orthorhombic tantalum niobium carbide (TaNb₄C₅) (Immm), (105) facet
functional: r²SCAN
work function φ: 3.61 eV